crystal, system, theory, remark, segregation energy from its most stable site in bulk Ru (negative if bound) (most stable site) [eV]
Ni at the symmetric (112̄4)[11̄00] tilt GB in Ru (hcp), 1.55 solute atoms/nm², RPBE, the same calculation in r2SCAN missed its lab check, -0.34